HF2⁻-induced rupture of the Si–O linkage of SiH3-OH in aqueous medium, 3 added explicit waters, c(etchant) = 1 mol/L, along the associative path
functional: ωB97M-V/SMD//B3LYP-D4
remark: this method missed its lab check
gas-phase electronic contribution to the activation free energy at 25 °C: -38.7 kJ/mol
ΔΔG‡_solv (continuum model, 25 °C): 37.6 kJ/mol
ZPE contribution to ΔG‡ at 25 °C: 9.3 kJ/mol
ΔH‡_thermal (25 °C, excl. ZPE): -3.4 kJ/mol
entropic contribution (−TΔS‡) to the Gibbs free energy of activation at 25 °C: 52.6 kJ/mol

gaseous InF3(C2H4)⁻, doublet, anion of: (ethylene)trifluoroindium
functional: ωB97X-D3(BJ)
zero-point vibrational energy (ZPVE): 1.505 eV

LaLuO3 perovskite, single-domain (001) film, 0% biaxial epitaxial strain, Pnma, apc ≤ bpc, at 0 K and constant strain
functional: PBEsol
remark: not checked against measurements
cross-plane relative permittivity εr from the D–E chord between ±1 MV/cm: 28.6
out-of-plane induced polarization at 1 MV/cm: 2.44 μC/cm²
energy density ∫E dP on charging to 1 MV/cm along the surface normal: 1.22 J/cm³

Ru at the Σ13 (431)[-111] symmetric tilt grain boundary in fcc Cu, substituting for Cu 2.4 Å from the boundary plane, one solute atom per 0.98 nm²
functional: r2SCAN
remark: this method missed its lab check
solute binding energy relative to a substitutional site in bulk Cu, negative if bound: -0.02 eV